Computed values

| compound | symmetry | method | remark | result | expt. |
|---|---|---|---|---|---|
| manganese monosilicide | Cmcm | r²SCAN | - | magnetic moment per atom 0.0 μB per atom | MnSi (phase not stated): saturation moment per atom = 0.2 μB (spontaneous moment) |
| CuCoMg | Imma | r²SCAN | - | density ρ 5.91 g/cm^3; energy relative to the most stable decomposition products 101 meV per atom; atomization energy per atom 3.42 eV atom⁻¹; density of states at the Fermi level 0.53 per eV per atom | - |
| Co2MgO3 | C2/m | r2SCAN+U | - | ΔHf -1.8 eV atom⁻¹ | - |
| MnPdPt | Pm | r²SCAN | - | calculated E_gap 0.0 eV | - |
| RuCrTe3 | C2/m | r2SCAN+rVV10 | - | density ρ 7.73 g/cm^3; energy relative to the most stable decomposition products 106 meV per atom; atomization energy per atom 3.90 eV atom⁻¹; density of states at the Fermi level 0.27 per eV per atom | - |
| Cu3Os4O12 | Im-3 | r²SCAN | the magnetic order is undecided | magnetic moment per atom 0.0 μB per atom | - |
| Zn3TeSe2 | Imm2 | r2SCAN+rVV10 | - | G 28 GPa; Young modulus 73 GPa | - |
| Au2TaF3 | Cm | r²SCAN | the magnetic order is undecided | magnetic moment per atom 0.0 μB per atom | - |
| Fe3Pt | Fm-3m | r²SCAN | - | G 78 GPa; Young modulus 207 GPa | - |
| AlMn4Ti3 | Im-3m | r²SCAN | - | G 59 GPa; Young modulus 146 GPa | - |
| HfFe2Se4 | P2/m | r2SCAN+rVV10 | - | density ρ 6.95 g/cm^3; energy relative to the most stable decomposition products 96 meV per atom; atomization energy per atom 4.69 eV atom⁻¹ | - |
| BiMnO4B | Pnma | r2SCAN+U | - | magnetic moment per atom 0.0 μB per atom | - |
| GaMnMg2LaP4 | P21/m | r2SCAN+rVV10 | - | density ρ 4.34 g/cm^3; energy relative to the most stable decomposition products 242 meV per atom; atomization energy per atom 3.86 eV atom⁻¹; density of states at the Fermi level 0.21 per eV per atom | - |
| Sc4FeCu3O9 | P-6m2 | r2SCAN+U | - | energy lowering from the most stable collinear to a spiral spin structure 15.7 meV per magnetic atom; magnitude of the spin-spiral wave vector q 739 ° per nm; spin-spiral period 5 Å; canting angle from collinear alignment of the spin spiral's closest spins that rotate relative to each other 60 ° | - |
| Al2C3N6 | R-3c | r2SCAN+rVV10 | - | magnetic moment per atom 0.0 μB per atom | - |
| WMn2F7 | C2 | r2SCAN+U | - | ΔHf -2.7 eV atom⁻¹ | - |
| Ba3SrMg4F16 | Cm | r²SCAN | - | magnetic moment per atom 0.0 μB per atom | - |
| TiRhS3 | P21/m | r2SCAN+rVV10 | - | atomic volume 17 Å³/atom | - |
| Fe2CuCsSe4 | Pma2 | r²SCAN | - | ΔHf -0.7 eV atom⁻¹ | - |
| CuW | P-1 | r²SCAN | - | atomic volume 14 Å³/atom | - |
| Ag2Cu2O3 | I41/amd | a test of r2SCAN+U's magnetic order (no splitting calculated) | not an altermagnet | average altermagnetic spin splitting (HSE06) 0.000 eV | - |
| Ti2Hf5B2 | P-6m2 | r²SCAN | - | density ρ 10.87 g/cm^3; energy relative to the most stable decomposition products 68 meV per atom; atomization energy per atom 6.28 eV atom⁻¹; density of states at the Fermi level 0.56 per eV per atom | - |
| ZnGaCN3 | Cc | r2SCAN+rVV10 | - | atomic volume 10 Å³/atom | - |
| Ni8Sc5Y3 | Pm-3m | r²SCAN | - | magnetic moment per atom 0.0 μB per atom | - |